Calculated properties

- La-Ni-Al compound LaNiAl₃ in I4mm: r2SCAN calculated density 4.80 g/cm³, energy above the lowest-energy combination of other phases 47 meV/atom, cohesive energy (E_coh) 4.44 eV per atom, Fermi-level density of states 0.52 per eV per atom
- Pt-Ga-Sn compound Pt₃Ga₃Sn₄ in Im-3m: r2SCAN calculated density 10.46 g/cm³, energy above the lowest-energy combination of other phases 171 meV/atom, cohesive energy (E_coh) 4.17 eV per atom, Fermi-level density of states 0.34 per eV per atom
- Ba-Pt-In compound BaPtIn₄ in Cmcm: r2SCAN calculated density 8.45 g/cm³, energy above the lowest-energy combination of other phases 18 meV/atom, cohesive energy (E_coh) 3.50 eV per atom, Fermi-level density of states 0.34 per eV per atom
- GaAl(BO3)2 in R-3: HSE06 ΔHf -2.53 eV per atom